Simulation summary

C4H8N3O4As (space group #1) (pressure: 1 GPa) was studied in HSE06+D3(BJ) (remark: doubtful), where its hole effective mass m_h* harmonically averaged over directions equals 4.652 m_0.
Within PBEsol, Cr2HgN (space group #59) is found to have a formation energy of -0.17 eV/atom.